Computed values

## Ag1 Bi1 O1 Te1 in No. 129
DFT (r2SCAN) results
lowest zone-centre optic mode frequency (negative when imaginary): 10.86 cm^-1